DFT results

r²SCAN run on Ga2SiS (space group I-42d, no. 122) finished: volume = 22 Å³/atom
r²SCAN run on Fe3Co4Ga (113) (space group P4/mmm, no. 123) finished: surface energy = 2.6 J/m2